First-principles data

Calculations on La3Zr7Ir4 [C2/m] with DFT (r2SCAN) yield a states at the Fermi level per eV per atom of its element (La 5d) of 0.87, a states at the Fermi level per eV per atom of its element (La 4f) of 0.094, a states at the Fermi level per eV per atom of its element (Zr 4d) of 0.97 and a states at the Fermi level per eV per atom of its element (Ir 5d) of 0.25.